## Si vacancy near the SiO2/4H-SiC(1-100) interface, at a depth of 5.6 Å in the 4H-SiC from interface 2, site bound to 4 C
HSE06 results
remark: one site in one model; a metastable level; the defect moves or rebonds away from this site; this method missed its lab check
thermodynamic charge-state transition energy (+1/0) measured from the valence band top of 4H-SiC: 2.08 eV
thermodynamic charge-transition level ε(+1/0) below the conduction-band minimum of 4H-SiC: 1.05 eV
E(+1/0) − EV, with EV of amorphous SiO2: 4.57 eV
E_CBM(a-SiO2) − ε(+1/0): 2.90 eV
thermodynamic charge-state transition energy (0/-1) measured from the valence band top of 4H-SiC: 2.06 eV
thermodynamic charge-transition level ε(0/-1) below the conduction-band minimum of 4H-SiC: 1.08 eV